Computed values

## La<sub>3</sub>Rh<sub>2</sub>PtSn<sub>3</sub> intermetallic (P31m), V<sub>Sn</sub><sup>0</sup> center, 27-atom host supercell, chemical potentials taken from the elemental phases
BEEF-vdW results
remark: doubtful: it includes the strain energy of another functional's geometry
defect formation energy: 2.04 eV

## Sr2PdAuIn4 (Amm2)
MACE-MPA-0 (machine-learned potential) results
shear modulus (Hill average): 19.47 GPa
Young's modulus (Hill average): 50.77 GPa
Poisson's ratio (Hill average): 0.304
longitudinal speed of sound in a polycrystal: 3.030 km/s
transverse speed of sound in a polycrystal: 1.607 km/s
elastic Debye temperature: 180.9 K

## Ba<sub>2</sub>GeBi<sub>2</sub> (C2/m), (010) face, t<sub>film</sub> = 6.9 Å
HSE06 results
remark: doubtful: it includes the strain energy of another functional's geometry
surface energy: 0.48 J/m2

## rock-salt scandium monosulfide, Pd<sub>Sc</sub> center, on 1 of 16 sublattice sites
MS-B86bl results
remark: doubtful: it includes the strain energy of another functional's geometry
substitution energy: 1.79 eV

## magnesium cadmium telluride MgCd<sub>3</sub>Te<sub>4</sub> (Pm), In<sub>Cd</sub> center (site 3 of 3), on 1 of 12 sublattice sites
HSE12s results
calculated widest gap near the Fermi level: 1.346 eV
largest spin moment on one atom: 0.171 μB

## barium strontium rhodium germanide BaSrRhGe (R3m), Ca<sub>Sr</sub> center, on 1 of 7 sublattice sites
PBEsol results
density of states within about 0.4 eV of the Fermi level: 0.917 states/eV per atom

## scandium hafnium nitride ScHfN<sub>2</sub> (R-3m)
r²SCAN results
lattice constant a: 3.188 Å
lattice constant c: 15.63 Å
density: 9.104 g/cm³
mean distance to the nearest neighbour: 2.248 Å
shortest distance between two atoms: 2.240 Å

## tantalum molybdenum nitride Ta<sub>5</sub>MoN<sub>6</sub> (P-6)
HSE06 results
density of states within about 0.4 eV of the Fermi level: 0.225 states/eV per atom

## Rb2ZrCl4Br2 (I4/m), (101) surface, 17.9 Å film
PET-MAD-S 1.6+D3(BJ) (machine-learned potential) results
surface energy: 0.15 J/m2

## RhAsTe (Pca2<sub>1</sub>), (100) face, t<sub>film</sub> = 9.2 Å
r²SCAN results
ionization energy: 4.93 eV

## BaIrRh2In4 (R-3m), (10-10) surface, 3.9 Å film
r²SCAN results
mean distance to the nearest neighbour: 2.724 Å
distance between the film's outermost nuclei: 4.266 Å
shortest distance between two atoms: 2.588 Å

## MgGa<sub>2</sub> intermetallic (Fd-3m), V<sub>Mg</sub><sup>0</sup> center, in the gallium-rich limit, using a cell of 48 atoms
vdW-DF2 results
defect formation energy: 0.24 eV

## β-B2O3 (Cmc21), Br substituting for O (3-fold site), 1 in 18
HSE06 results
lattice constant a: 8.151 Å
lattice constant b: 5.027 Å
lattice constant c: 4.246 Å
mean distance from the doped site to its 3 nearest neighbours: 2.120 Å
change in volume per atom: 16.26 %

## hafnium platinum selenide HfPt<sub>4</sub>Se<sub>10</sub> (P-3m1), Se<sub>i</sub><sup>0</sup> center, 45-atom host supercell, chemical potentials taken from the elemental phases
SOGGA results
remark: doubtful: it includes the strain energy of another functional's geometry
defect formation energy: 0.74 eV

## Ba<sub>2</sub>P<sub>7</sub>Br (P2<sub>1</sub>/m), Ge<sub>P</sub> center (site 5 of 5), on 1 of 28 sublattice sites
HSE06 results
substitution energy: 1.46 eV

## Zr2AlN (P63/mmc)
r²SCAN results
lattice constant a: 3.241 Å
lattice constant c: 14.42 Å
density: 5.656 g/cm³
mean distance to the nearest neighbour: 2.447 Å
mean distance from Al to its 12 nearest neighbours: 3.112 Å